| Crystal | Symmetry | Case | Functional | Change in volume [%] |
|---|---|---|---|---|
| alpha-moly disilicide | I4/mmm | pressure: 4 GPa | DFT (PBEsol) | -1.737 |